1. Nb2TiC3 (C2/m, monoclinic), (131) face: r2SCAN E_vac − EF 3.62 eV
2. YKGeS4 (P21, monoclinic): r2SCAN B0 26 GPa